Calculated properties

AM05 predicts that Zr5CuSb3 in P63/mcm has a DOS near EF (about ±0.4 eV) of 0.615 states/eV per atom. LDA predicts that FeGe2Mn in No. 191 (-0.5% isotropic strain within the (0001) plane) has an a of 4.872 Å, a c-axis lattice parameter of 7.897 Å, a calculated density of 7.858 g/cc, an average nearest-neighbor distance ⟨dNN⟩ of 2.424 Å, a shortest Ge–neighbor distance in the first coordination shell of 2.419 Å and a longest Ge bond length in the first coordination shell of 2.436 Å.